SiOCH, modeled as methylated amorphous SiO₂ with 2.8 Si-CH₃ and 1.4 OH per nm², reaction O-H* + MoOF4 → O-MoOF3* + HF, A = 1.45 nm² per cell; r2SCAN+rVV10 (remark: this method missed its lab check on barriers; one patch of a glass that a learned potential made; the slab may have a lower form); reaction barrier from the adsorbed state 0.85 eV; transition-state level, with the zero of energy at the separated reactants -0.06 eV